DFT results

α-cristobalite SiO2(101) with a single-silanol density of 4.9 nm⁻², band of the torsion of OH bonded to Si (one mode per cell) at the reacting site before the step O-HfCl3* + iPrOH → O-HfCl2(OiPr)* + HCl (earlier: HfCl4 binds at O-H and loses Cl as HCl), simulation cell of 1.6 nm²; rev-vdW-DF2 (remark: not checked against measurements); out-of-plane IR intensity per cell: 2.9 km/mol